Computed values

LaYNiCu (Amm2), (110) surface, 8.5 Å film by LDA (remark: doubtful: it includes the strain energy of another functional's geometry) -> surface energy 1.1 J/m²